Relaxed structures from a DFT study of Al on Ga's site next to interstitial O in Ga2O3 (C2/m); at a 6-fold site of Ga and a 3-fold site of O

They can include metastable forms, forms that only their symmetry keeps from distorting, and reference structures, such as a clean host or a free molecule. Many lattices were held, and may come from another functional. Learned potentials proposed many of the starting structures, and made any amorphous part.

A supercell with the defect (1 Al, 31 Ga and 49 O atoms), relaxed in r2SCAN:
81
Lattice="-7.5171 -1.5199 5.6388 -6.1283 7.5996 -0.0022 -4.7395 -7.5996 -5.6432" pbc="T T T"
O -8.809 -3.053 -5.303
Ga -6.918 -6.101 -4.59
Ga -6.906 -3.093 -4.605
O -5.002 -6.097 -4.278
O -11.146 -1.524 -4.285
Ga -3.976 -4.588 -3.976
Ga -10.156 -3.05 -4.008
Ga -10.134 -0.013 -3.973
O -7.236 -1.567 -3.5
O -7.305 -7.61 -3.428
O -7.288 -4.587 -3.445
O -7.147 0.913 -3.202
O -9.626 -6.089 -2.214
O -9.679 -3.017 -2.234
O -3.562 -1.525 -2.21
O -9.722 0.013 -2.188
O -9.898 3.074 -2.156
Ga -6.798 -4.548 -1.683
Ga -12.955 -3.038 -1.689
Ga -6.856 -1.5 -1.705
Ga -13.011 -0.009 -1.64
Ga -6.741 1.48 -1.46
O -11.955 -4.549 -1.431
O -11.978 -1.513 -1.4
O -5.821 3.046 -1.395
O -5.874 -3.006 -1.344
O -12.018 1.5 -1.322
O -5.787 -0.068 -1.232
Ga -10.055 -4.534 -1.094
Ga -10.043 -7.594 -1.028
Ga -3.965 -3.017 -1.017
Ga -10.075 -1.504 -1.048
Ga -3.888 -0.016 -1.045
Ga -10.096 1.527 -1.031
O -8.156 -4.517 -0.389
O -14.277 -3.023 -0.371
O -8.177 -1.478 -0.368
O -2.018 -0.007 -0.353
O -8.171 4.537 -0.369
O -8.188 1.525 -0.32
O -14.297 -0.057 -0.246
O -10.263 -6.006 0.242
O -10.224 -3.008 0.319
O -4.074 1.521 0.349
O -16.28 -1.542 0.393
O -4.068 -1.53 0.376
O -10.259 0.012 0.367
O -10.246 3.031 0.383
Al -14.42 -1.666 0.943
Ga -8.329 -2.966 1.018
Ga -14.479 1.654 0.956
Ga -8.314 6.072 1.045
Ga -8.359 0.024 1.067
Ga -8.348 3.041 1.056
O -12.515 -4.593 1.336
O -12.583 -1.577 1.318
O -6.424 -3.023 1.392
O -6.433 0.012 1.418
O -12.619 1.512 1.423
O -6.414 3.024 1.359
Ga -11.541 -3.065 1.649
Ga -11.624 -0.033 1.648
Ga -5.418 -1.507 1.67
Ga -5.396 1.513 1.672
Ga -11.585 3.032 1.674
O -8.726 -4.44 2.169
O -8.71 -1.487 2.21
O -8.707 1.53 2.224
O -8.696 4.562 2.191
O -15.384 0.654 2.324
O -11.114 -0.017 3.417
O -11.066 3.036 3.433
O -11.067 6.083 3.452
Ga -14.381 3.025 3.932
Ga -8.201 -1.533 3.972
Ga -8.191 1.512 3.982
O -7.203 -0.015 4.27
O -13.351 4.537 4.262
Ga -11.42 1.512 4.582
Ga -11.447 4.547 4.59
O -9.534 1.503 5.277

A supercell with the defect (1 Al, 31 Ga and 49 O atoms), relaxed in HSE06:
81
Lattice="-7.5171 -1.5199 5.6388 -6.1283 7.5996 -0.0022 -4.7395 -7.5996 -5.6432" pbc="T T T"
O -8.81 -3.053 -5.293
Ga -6.915 -6.101 -4.589
Ga -6.908 -3.092 -4.599
O -4.997 -6.096 -4.28
O -11.142 -1.522 -4.287
Ga -3.983 -4.586 -3.978
Ga -10.162 -3.048 -4.008
Ga -10.139 -0.011 -3.971
O -7.221 -1.568 -3.491
O -7.282 -7.609 -3.426
O -7.267 -4.587 -3.444
O -7.158 0.934 -3.198
O -9.653 -6.087 -2.218
O -9.706 -3.021 -2.232
O -3.582 -1.527 -2.215
O -9.745 0.01 -2.186
O -9.9 3.068 -2.159
Ga -6.795 -4.552 -1.681
Ga -12.954 -3.037 -1.684
Ga -6.845 -1.509 -1.698
Ga -12.999 -0.01 -1.639
Ga -6.736 1.469 -1.453
O -11.967 -4.548 -1.423
O -11.984 -1.516 -1.391
O -5.831 3.037 -1.395
O -5.873 -3.015 -1.344
O -12.02 1.5 -1.323
O -5.787 -0.073 -1.237
Ga -10.066 -4.536 -1.093
Ga -10.046 -7.591 -1.031
Ga -3.961 -3.022 -1.023
Ga -10.077 -1.507 -1.046
Ga -3.888 -0.019 -1.049
Ga -10.096 1.526 -1.033
O -8.16 -4.521 -0.399
O -14.282 -3.019 -0.376
O -8.176 -1.483 -0.375
O -2.02 -0.006 -0.362
O -8.171 4.537 -0.379
O -14.3 -0.054 -0.263
O -8.185 1.521 -0.324
O -10.269 -5.999 0.244
O -10.223 -3.004 0.332
O -16.282 -1.542 0.402
O -4.064 -1.533 0.383
O -10.255 0.012 0.377
O -4.073 1.52 0.357
O -10.24 3.028 0.391
Al -14.423 -1.664 0.949
Ga -14.472 1.662 0.949
Ga -8.326 -2.963 1.024
Ga -8.312 6.072 1.047
Ga -8.355 0.025 1.072
Ga -8.344 3.041 1.058
O -12.514 -4.591 1.338
O -12.581 -1.57 1.321
O -6.415 -3.022 1.384
O -6.423 0.012 1.408
O -12.609 1.515 1.412
O -6.408 3.026 1.355
Ga -11.551 -3.061 1.646
Ga -11.626 -0.029 1.646
Ga -5.42 -1.507 1.667
Ga -5.401 1.515 1.67
Ga -11.586 3.034 1.67
O -8.695 -4.437 2.169
O -8.683 -1.484 2.214
O -8.682 1.531 2.227
O -8.672 4.562 2.194
O -15.369 0.649 2.287
O -11.135 -0.017 3.417
O -11.093 3.035 3.433
O -11.093 6.083 3.45
Ga -14.374 3.022 3.933
Ga -8.193 -1.532 3.977
Ga -8.189 1.513 3.986
O -7.209 -0.012 4.275
O -13.357 4.537 4.266
Ga -11.426 1.511 4.582
Ga -11.452 4.548 4.59
O -9.539 1.506 5.27

A supercell with the defect (1 Al, 31 Ga and 49 O atoms), relaxed in PBEsol:
81
Lattice="-7.5171 -1.5199 5.6388 -6.1283 7.5996 -0.0022 -4.7395 -7.5996 -5.6432" pbc="T T T"
O -8.809 -3.052 -5.303
Ga -6.916 -6.101 -4.588
Ga -6.905 -3.091 -4.599
O -5.001 -6.096 -4.279
O -11.144 -1.524 -4.285
Ga -3.974 -4.59 -3.977
Ga -10.156 -3.049 -4.007
Ga -10.137 -0.012 -3.971
O -7.243 -1.565 -3.495
O -7.311 -7.61 -3.43
O -7.296 -4.586 -3.446
O -7.161 0.924 -3.188
O -9.616 -6.088 -2.215
O -9.675 -3.016 -2.233
O -3.552 -1.527 -2.211
O -9.721 0.012 -2.187
O -9.9 3.072 -2.155
Ga -6.796 -4.55 -1.686
Ga -12.958 -3.039 -1.69
Ga -6.855 -1.503 -1.703
Ga -13.009 -0.01 -1.643
O -11.959 -4.55 -1.435
O -11.983 -1.515 -1.398
Ga -6.73 1.474 -1.446
O -5.823 3.044 -1.4
O -5.875 -3.009 -1.343
O -12.021 1.498 -1.322
O -5.784 -0.075 -1.23
Ga -10.058 -4.532 -1.099
Ga -3.884 -0.017 -1.05
Ga -10.045 -7.593 -1.032
Ga -3.964 -3.018 -1.019
Ga -10.078 -1.504 -1.049
Ga -10.098 1.526 -1.034
O -8.155 -4.514 -0.39
O -14.277 -3.026 -0.371
O -8.177 -1.477 -0.367
O -2.016 -0.007 -0.353
O -8.17 4.536 -0.369
O -8.186 1.524 -0.317
O -14.295 -0.057 -0.247
O -10.269 -6.003 0.233
O -10.225 -3.007 0.319
O -4.074 1.52 0.347
O -16.283 -1.539 0.393
O -4.067 -1.532 0.375
O -10.259 0.013 0.366
O -10.245 3.03 0.382
Al -14.42 -1.66 0.946
Ga -8.327 -2.965 1.02
Ga -14.474 1.656 0.952
Ga -8.312 6.071 1.047
Ga -8.358 0.024 1.072
Ga -8.346 3.04 1.059
O -12.512 -4.593 1.338
O -12.58 -1.574 1.327
O -6.42 -3.022 1.393
O -6.429 0.012 1.419
O -12.614 1.514 1.423
O -6.41 3.024 1.358
Ga -11.623 -0.03 1.65
Ga -11.541 -3.065 1.651
Ga -5.416 -1.506 1.672
Ga -5.394 1.513 1.674
Ga -11.584 3.033 1.674
O -8.731 -4.439 2.167
O -8.716 -1.486 2.21
O -8.714 1.53 2.225
O -8.702 4.562 2.191
O -15.395 0.658 2.303
O -11.108 -0.016 3.417
O -11.06 3.036 3.433
O -11.062 6.083 3.453
Ga -14.382 3.022 3.928
Ga -8.198 -1.534 3.97
Ga -8.191 1.511 3.981
O -7.205 -0.015 4.267
O -13.354 4.534 4.26
Ga -11.42 1.513 4.58
Ga -11.45 4.546 4.588
O -9.534 1.504 5.278

A supercell with the defect (1 Al, 31 Ga and 49 O atoms), relaxed in RPBE:
81
Lattice="-7.5171 -1.5199 5.6388 -6.1283 7.5996 -0.0022 -4.7395 -7.5996 -5.6432" pbc="T T T"
O -8.815 -3.051 -5.317
Ga -6.927 -6.102 -4.582
Ga -6.914 -3.091 -4.596
O -5.011 -6.102 -4.268
O -11.149 -1.526 -4.276
Ga -3.978 -4.591 -3.981
Ga -10.148 -3.052 -4.008
Ga -10.128 -0.015 -3.971
O -7.285 -1.561 -3.501
O -7.358 -7.612 -3.426
O -7.341 -4.585 -3.441
O -7.131 0.917 -3.194
O -9.564 -6.092 -2.215
O -9.62 -3.013 -2.243
O -3.513 -1.526 -2.214
O -9.669 0.013 -2.195
O -9.884 3.082 -2.161
Ga -6.799 -4.547 -1.688
Ga -12.958 -3.041 -1.693
Ga -6.871 -1.492 -1.714
Ga -13.023 -0.01 -1.645
O -11.943 -4.552 -1.455
O -5.878 -2.999 -1.351
O -11.973 -1.512 -1.422
Ga -6.724 1.484 -1.441
O -5.811 3.056 -1.408
O -12.019 1.496 -1.331
O -5.781 -0.075 -1.219
Ga -10.04 -4.531 -1.108
Ga -10.071 -1.502 -1.058
Ga -3.876 -0.015 -1.057
Ga -10.035 -7.597 -1.035
Ga -3.966 -3.012 -1.019
Ga -10.091 1.527 -1.044
O -8.144 -4.514 -0.375
O -14.265 -3.025 -0.362
O -8.171 -1.471 -0.355
O -8.163 4.535 -0.358
O -2.008 -0.007 -0.343
O -8.182 1.528 -0.312
O -14.284 -0.064 -0.228
O -10.272 -6.011 0.23
O -10.235 -3.011 0.302
O -4.085 1.523 0.336
O -16.281 -1.538 0.387
O -4.076 -1.53 0.369
O -10.273 0.014 0.354
O -10.258 3.032 0.371
Al -14.421 -1.664 0.942
Ga -8.336 -2.968 1.024
Ga -14.487 1.647 0.97
Ga -8.372 0.023 1.078
Ga -8.357 3.04 1.067
Ga -8.32 6.069 1.054
O -12.521 -4.593 1.337
O -12.586 -1.587 1.325
O -6.432 -3.022 1.412
O -6.443 0.014 1.445
O -12.625 1.515 1.44
O -6.416 3.021 1.369
Ga -11.629 -0.036 1.648
Ga -11.53 -3.07 1.653
Ga -5.414 -1.505 1.675
Ga -5.386 1.511 1.681
Ga -11.58 3.032 1.677
O -8.787 -4.439 2.174
O -8.769 -1.489 2.216
O -8.763 1.529 2.232
O -8.749 4.561 2.198
O -15.412 0.643 2.339
O -11.069 -0.017 3.406
O -11.008 3.039 3.424
O -11.013 6.083 3.447
Ga -14.393 3.027 3.926
Ga -8.205 -1.535 3.965
Ga -8.191 1.51 3.976
O -7.197 -0.018 4.26
O -13.346 4.536 4.25
Ga -11.407 1.515 4.568
Ga -11.439 4.547 4.578
O -9.522 1.5 5.286
